Simulation summary

cubic YB$_{6}$ (111)/orthorhombic Ag$_{2}$SO$_{4}$ (001)
functional: r2SCAN+rVV10
shortest distance across: 2.29 Å
interface dipole: -0.232 eV

cubic CuAu$_{3}$ (100)/tetragonal BiOF (001)
functional: r2SCAN+rVV10
shortest distance across: 2.04 Å
interface dipole: 0.725 eV